| Formula | Case | Theory | Remark | Result |
|---|---|---|---|---|
| polar orthorhombic (Pca21) ZrO2 with Ce on 12.5% of the cation sites, with the dopants filling adjacent cation planes in turn, normal to the polar phase's c axis | stress-free, Zr28Ce4O64 cell, lowest unconstrained path found for polarization reversal in 32 formula units | DFT (r2SCAN) | not checked against measurements; its saddle is one of uniform reversal | switching barrier 16.5 meV per formula unit |
| low-density amorphous InGaZnO4 (4.75 g/cm³) | O atom (bonded to 3 In and 1 Zn; 3.18 Å from the defect) at an O vacancy (charge 0; the missing O was bonded to 3 In; nearest metals In at 1.8 Å, In at 1.9 Å, In at 2.3 Å, Ga at 3.2 Å and Zn at 3.6 Å) | LAK on r²SCAN geometries | such values missed their lab check; a learned potential made the glass | quadrupole coupling C_Q of ¹⁷O 3.20 MHz |
| interstitial chlorine in amorphous indium gallium zinc oxide (In:Ga:Zn = 4:1:1) | at a site where it rests at charge -1 as a chloride ion, with Cl bonded to Ga at 2.57 Å, Zn at 2.72 Å, Zn at 2.82 Å, In at 2.82 Å, Fermi level at the conduction band minimum, against ½Cl2 | DFT (r2SCAN) | a learned potential made the glass; not checked against measurements; one site in one model | formation energy (charge -1) -0.85 eV |
| loss of one O atom from adsorbed HCHO to the surface, forming CH2* and O*, on Al-terminated Al3Ti(110) | - | optB88-vdW//rev-vdW-DF2 | the same calculation in rev-vdW-DF2 missed its lab check | activation barrier from the adsorbed reactant 0.43 eV; energy of the transition state relative to the gas-phase reactant -1.27 eV |